Calculated properties

[hybrid DFT (HSE06)] interstitial O near the interface of HfO2/SiO2 on Si(110), 2.3 Å into the amorphous HfO2 from interface 3, the second interface of SiO2 with HfO2, bonded to 3 Hf + 1 O at charge 0, bonded to 2 Hf at charge -2 (remark: one site in one model): net spin magnetic moment in charge state -2 = 0.00 μB, d_min of the O atom (bond to Hf, q = -2) = 1.905 Å, IAO atomic charge of O for the defect in charge state -2 = -0.73 e
[DD-r2SCAN + one-dimensional multiphonon theory with HSE06 coupling] baddeleyite-type HfO2, Ca(Hf)-H(i) complex, total magnetization (μB): 1 for q = -2, 0 for q = -3, metastable minimum for q = -2 (remark: one charge is never the lowest (negative U); the pair isn't bound at some charges; the host also self-traps holes; other routes probably dominate; depends on where the coupling is taken; such values missed their lab check badly, and real capture can be far faster): direct multiphonon hole capture cross-section at room temperature, charge state -3 = 2.6e-19 cm²